Computed values

According to r2SCAN+rVV10 with HSE06 band edges, H_{i} in CsSbPo2 (#14) (in the growth that favours it most) has a ΔHf (EF = E_VBM + Eg/2) of 1.36 eV.